Computed values

With PBEsol on HSE06 geometries, we obtain for F on O's site next to Sc on Hf's site in HfO2 (space group Pca21) (charge +1, spin 1/2, on the O site with 3 Hf at a mean 2.10 Å, about C1 symmetry, nucleus: Hf with 7 O at 2.09 to 2.21 Å, 2.14 Å from the atom with the most spin) (remark: a lower, rearranged state exists; the electron may be partly the host's own) a net spin on the atom (in its Voronoi cell) of -0.010 electrons.
Calculations on a single Nb adatom on Ta(100) with transition-state theory on RPBE with r2SCAN+rVV10's prefactor (remark: the same calculation in r2SCAN+rVV10 missed its lab check on barriers) yield a rate per path of hopping in the easiest direction (25 °C) of 0.028 s⁻¹, a rate per path of hopping in the easiest direction (100 °C) of 18 s⁻¹, a rate per path of hopping in the easiest direction (250 °C) of 29000 s⁻¹ and a rate per path of hopping in the easiest direction (400 °C) of 1.7e+06 s⁻¹.
With r2SCAN-D4//ωB97X-D3(BJ), we obtain for the gas-phase oxidative addition Ni(CO)3 + PH3 → NiH(PH2)(CO)3 (remark: the same calculation in ωB97M-V missed its lab check on activation energies; a far lower saddle may exist) a transition-state enthalpy at 298 K (relative to the separated reactants, singlet path, step 2 of 2) of 91.4 kJ/mol.
With optB88-vdW//rev-vdW-DF2, we obtain for Co(TMEDA)Cl2* conversion to Co(TMEDA)Cl* by reaction with AlCl3* (by-product AlCl4*) on the Al/Co-terminated CoAl(110) slab (tmeda: tetramethylethylenediamine) (remark: this method puts whole depositions too far uphill; a bond is so stretched that an adsorbate may be little more than its pieces) a reaction energy (each species adsorbed separately) of -0.92 eV.
Calculations on Zn on B's site beside an adatom of H in free-standing monolayer h-BN with hybrid DFT (HSE06) (remark: such sites, shapes and spins missed their lab check) yield a net spin moment (charge +1) of 1 μB, a distance from the Zn atom to its nearest neighbour, N (charge +1) of 1.85 Å, a Bader charge of the Zn atom (charge +1) of 1.20 e, a distance from the H atom to its nearest neighbour, N (charge +1) of 1.01 Å, a Bader charge of the H atom (charge +1) of 0.41 e and a net spin moment (charge 0) of 0.0 μB.
With DFT-LDA, we obtain for non-polar orthorhombic (Pbcn) HfO2 with Mg on 3.12% of the cation sites and W on 3.12% of the cation sites (stress-free, one quasi-random Hf30MgWO64 cell) (remark: not checked against measurements) a shortest edge of the pseudocubic cell of 4.868 Å, a middle edge of the pseudocubic cell of 5.141 Å and a longest edge of the pseudocubic cell of 5.641 Å.
Calculations on a C atom (bonded to 3 H and Ga; one of 3 alike) of intact adsorbed GaMe3 on hydroxylated anatase TiO2(001) surface (4.7 terminal OH/nm²) (coverage 0.78 per nm²) with HSE06 ΔSCF on r2SCAN+rVV10 geometries (remark: not checked against measurements; the real surface's full reconstruction is left out) yield a core-level C 1s binding-energy shift (relative to C bonded to 3 H and Ga in gaseous GaMe3) of -1.05 eV.
Calculations on the reaction Ru(Me-amd)2(CO)2* + O* → Ru(Me-amd)2(CO)* + CO2* on Ru(0001) precovered with 7.5 O per nm² (1.59 nm² cell, Me-amd: N,N'-dimethylacetamidinate) with rev-vdW-DF2 (remark: the barrier may be far too high, as the path may not begin at the reactant's lowest pose; the barrier may be too low, as DFT didn't follow the whole path; DFT didn't follow the whole path) yield a Ru-C distance in the transition state (breaking bond) of 2.55 Å, a C-O distance in the transition state (forming bond) of 1.23 Å, a magnitude of the transition state's imaginary frequency (rigid slab) of 191 cm-1, a net Bader charge on the adsorbate in the transition state of -0.61 e and a zero-point correction to the forward barrier of 0.00 eV.
With DFT (r2SCAN), we obtain for a Ga atom (bonded to 4 O; 1.66 Å from the defect) at an O vacancy with one H 4.3 Å away (charge -1; as H on metal; the missing O was bonded to 1 In and 2 Ga; the metals nearest to the vacant site are Ga at 1.6 Å, Ga at 1.7 Å, In at 1.8 Å, Ga at 2.7 Å and Ga at 4.2 Å) in amorphous In-Ga oxide (In:Ga = 1:1) (remark: not checked against measurements; a learned potential made the glass; metals trap two of the electrons, and in HSE06 such forms are almost never as stable as charge +1; without the cell's charged background, about 0.2 eV higher per unit of positive charge; with the core hole its sign may differ) an initial-state Ga 1s binding-energy shift (relative to its element's mean in the defect-free film) of 0.07 eV and an initial-state Ga 1s binding-energy shift (relative to the same atom without the defect) of 0.05 eV.
Calculations on an O atom (bonded to 1 In, 1 Ga and 1 Zn; to 1 In, 2 Ga and 1 Zn without the defect; 2.19 Å from the defect) at an O vacancy holding one H (charge +1; as H on metal; the missing O was bonded to 1 In and 2 Ga; nearest metals Ga at 1.7 Å, Ga at 2.2 Å, In at 2.3 Å, In at 3.0 Å and Zn at 3.4 Å) in amorphous phase of In-Ga-Zn-O with 2:1:1 cation stoichiometry with LAK on r2SCAN geometries (remark: such values missed their lab check; a learned potential made the glass) yield a quadrupole coupling C_Q of ¹⁷O of 4.79 MHz.
Calculations on dissolved Re in niobium trialuminide (space group I4/mmm, No. 139) (rich limits set by the pure elements or spontaneous vacancies, ignoring other compounds) with DFT (r2SCAN) (remark: this method missed its lab check; this route is in doubt) yield an equilibrium activation energy of diffusion by Al vacancies, from its most stable site (Nb-rich) of 2.88 eV and an equilibrium activation energy of diffusion by Al vacancies, from its most stable site (Al-rich) of 6.09 eV.
Calculations on gaseous NbF5(SMe2) (name: (dimethyl sulfide)pentafluoroniobium) with PBE0-D3(BJ)//ωB97X-D3(BJ) (remark: not checked against measurements) yield a vertical ionization energy of 10.28 eV, an adiabatic ionization energy (the cation is in loosely held pieces) of 8.97 eV, a vertical electron affinity of 0.74 eV, an adiabatic electron affinity of 1.44 eV and an anion vertical detachment energy of 2.07 eV.